Calculated properties

1. bare Co(0001) slab, Si atom (in ClSi; bonded to Cl, and to 3 Co of the surface) of reacted Si2Cl6 (split into Cl3Si2 (on Co) and 3 × Cl (on Co)), coverage 1.19 × 10¹⁴ cm⁻²: RPBE ΔSCF on r²SCAN+rVV10 geometries (remark: not checked against measurements; other products may be lower) binding-energy shift ΔEB of the Si 2p3/2 level from that of Si bound to 3 Cl and one Si in gaseous Si₂Cl₆ after addition of the adsorbate-free surface's work function φ -4.20 eV
2. Mo(110), with half a layer of O in threefold hollows (2×1), Si atom (bonded to H and 3 C) of intact adsorbed SiHMe3, coverage 0.89 per nm²: RPBE ΔSCF on r²SCAN+rVV10 geometries (remark: not checked against measurements; at best metastable, as a reacted form is lower) core-level Si 2p3/2 binding-energy shift (relative to Si bonded to H and 3 C in gaseous SiHMe3, after adding the adsorbate-free surface's work function) -0.77 eV
3. amorphous SiO₂ with 4.1 OH groups/nm², Si atom (in ClHSi; bonded to H and Cl, and to 2 O of the surface) of the adsorbed product of the step O-H* + O-SiHCl2* → (O)2SiHCl* + HCl (earlier: SiHCl3 binds at O-H and loses Cl as HCl), coverage 0.69 × 10¹⁴ cm⁻²: r²SCAN ΔSCF on r²SCAN+rVV10 geometries (remark: not checked against measurements; one small patch, and a learned potential made the glass; the surface is metastable, as it has a lower form; the product may have lower forms) Si 2p3/2 BE relative to that of Si coordinated to H and 3 Cl in SiHCl₃ vapor -0.81 eV, initial-state part of the Si 2p3/2 shift (relative to Si bonded to H and 3 Cl in gaseous SiHCl3) -0.40 eV, final-state (screening) part of the Si 2p3/2 shift (relative to Si bonded to H and 3 Cl in gaseous SiHCl3) -0.41 eV
4. NiSi(010) (clean surface, Pnma indexing, b = shortest axis), Si atom (in SiH2; bonded to 2 H, and to 2 Si and Ni of the surface) of reacted SiH3 (split into SiH2 (on Ni and Si) and H (on Si)), coverage 0.89 × 10¹⁴ cm⁻²: PBEsol ΔSCF on r²SCAN+rVV10 geometries (remark: not checked against measurements; the thin slab distorts; the surface is metastable, as it has a lower form; other products may be lower) Si 2p3/2 binding energy shift relative to Si bonded to 4 H in gas-phase SiH₄, with the work function of the adsorbate-free surface added -2.81 eV